Calculated properties

MgCdSn2P4 (No. 82)
functional: PBEsol+D3(BJ)
remark: doubtful: it includes the strain energy of another functional's geometry
mixing energy relative to CdSnP2 and MgSnP2 in the I-42d structure: -0.700 meV atom⁻¹